PBEsol on HSE06 geometries predicts that a tungsten–hydrogen defect pair (W(Hf)–H(i)) in HZO [Pc] (polar orthorhombic phase, Hf and Zr in alternate (001) planes, charge -2, spin 1/2, about C1 symmetry, nucleus: Zr with 7 O at 2.03 to 2.35 Å, 3.76 Å from the atom with the most spin) (remark: not checked against measurements) has an e²qQ/h (⁹¹Zr) of 25.9 MHz.
r²SCAN on HSE06 geometries gives a niobium–fluorine defect pair (Nb(Zr)–F(i)) in monoclinic zirconia [P21/c] (charge +1, spin 1/2, about C1 symmetry, nucleus: Zr with 7 O at 2.07 to 2.26 Å, 2.2 Å from the atom with the most spin) (remark: a lower, rearranged state exists) an e²qQ/h (⁹¹Zr) of -35.0 MHz and an atomic spin population (Voronoi partitioning) of -0.015 electrons.